When a surface Al atom (bonded to 3 N, and to N of the adsorbate; level with the adsorbate-free surface's top heavy atom; Al-N 1.85 to 1.97 Å, Al-adsorbate N 1.95 Å) beside reacted Ta(NMe2)5 (split into C8H24N4Ta (on Al and N) and C2H6N (on Al)) on bare (10-10) face of AlN (0.59 nm⁻² coverage) is calculated with r2SCAN ΔSCF on r2SCAN+rVV10 geometries (remark: its lab check passed, but had no case like this; other products may be lower), the core-level Al 2p3/2 binding-energy shift (relative to the substrate's own line) is 1.06 eV, the initial-state part of the Al 2p3/2 shift (relative to the substrate's own line) is 1.05 eV and the final-state (screening) part of the Al 2p3/2 shift (relative to the substrate's own line) is 0.01 eV.